First-principles data

PET-OMat-S+D3(BJ) (machine-learned potential) gives ZnCd₃Se₄ (#25) an E_form of -0.57 eV atom⁻¹.
PW91 predicts that MnVC (#119) (remark: doubtful: it includes the strain energy of another functional's geometry) has an E_form of -0.20 eV atom⁻¹.
DFT (LDA) predicts that CdI2-type iron(II) iodide (remark: not the ground state; doubtful: it includes the strain energy of another functional's geometry) has an E_form of -0.39 eV atom⁻¹. Experimentally, it has a formation enthalpy of -25 kcal/mol (298 K).
DFT-PBE gives a two-dimensional (2D) nanosheet of MoWS₄ (#6) (1 layer thick) (remark: doubtful: it includes the strain energy of another functional's geometry) an E_form of -0.86 eV atom⁻¹.
DFT-PBE gives a two-dimensional (2D) nanosheet of Mo₃TeSe₅ an E_form of -0.61 eV atom⁻¹.
DFT-PBEsol gives ReWMo2O12 (I4mm) an E_form of -1.96 eV atom⁻¹.
DFT-PBEsol gives molybdenum mononitride (MoN) (#194) (remark: doubtful: it includes the strain energy of another functional's geometry) an E_form of -0.83 eV atom⁻¹. As measured, MoN (phase not stated) has a formation enthalpy of -70 kJ/mol.
DFT (LDA) predicts that SrZn2Si2 (Imm2) (remark: doubtful: it includes the strain energy of another functional's geometry) has an E_form of -0.27 eV atom⁻¹.
PET-OMAD-S+D3(BJ) (machine-learned potential) predicts that AlGaInAs₃ (#44) has an E_form of -0.24 eV atom⁻¹.
rev-vdW-DF2 gives MoSeTe (#8) an E_form of -0.45 eV atom⁻¹.
revPBE gives In2Ga2As3N (Pm) (remark: doubtful: it includes the strain energy of another functional's geometry) an E_form of -0.12 eV atom⁻¹.
DFT-PBEsol gives alpha-quartz germanium dioxide an E_form of -1.70 eV atom⁻¹. Experimentally, it has a formation enthalpy of -551 kJ/mol (hexagonal, 298 K).
DFT-PBE gives InAlGa₂O₆ (#8) an E_form of -2.03 eV atom⁻¹.
DFT-PBEsol gives Al₆Sb₅As (#157) an E_form of -0.15 eV atom⁻¹.
DFT-PBEsol gives NbTaAgLiTe₆ (#8) an E_form of -0.40 eV atom⁻¹.
DFT (LDA) predicts that ReMo₂S₆ (#8) (remark: doubtful: it includes the strain energy of another functional's geometry) has an E_form of -0.88 eV atom⁻¹.
revPBE predicts that NbHf₂N₃ (#71) (remark: doubtful: it includes the strain energy of another functional's geometry) has an E_form of -1.50 eV atom⁻¹.
DFT-PBE predicts that ZnCuS₂ (#156) has an E_form of -0.48 eV atom⁻¹.
BLYP gives PdPtSbBi (P3m1) (remark: doubtful: it includes the strain energy of another functional's geometry) an E_form of -0.12 eV atom⁻¹.
MACE-MPA-0 (machine-learned potential) gives a two-dimensional (2D) nanosheet of As₂Se₂S an E_form of -0.13 eV atom⁻¹.
SevenNet-l3i5 (machine-learned potential) gives WC-type tantalum nitride an E_form of -1.18 eV atom⁻¹. Experiment gives TaN (hexagonal) a formation enthalpy of -251 kJ/mol (298 K).
DFT-PBEsol predicts that ZnMg₇S₆SeTe (#8) has an E_form of -1.21 eV atom⁻¹.
LAK gives HfSrSi₃O₉ (#188) (remark: doubtful: it includes the strain energy of another functional's geometry) an E_form of -3.38 eV atom⁻¹.
WC predicts that Al₅P₃Sb₂ (#5) (remark: doubtful: it includes the strain energy of another functional's geometry) has an E_form of -0.38 eV atom⁻¹.